Simulation summary

the gas-phase protolysis Ta(CH3O)2(OH)3 + H2O → Ta(CH3O)(OH)4 + CH3OH; ωB97X-D3(BJ); entropy of the singlet transition state relative to the separated reactants at 298 K and 1 bar: -163.0 J/(mol K); ZPE contribution to ΔH‡ relative to the separated reactants on the singlet surface: 0.5 kJ mol⁻¹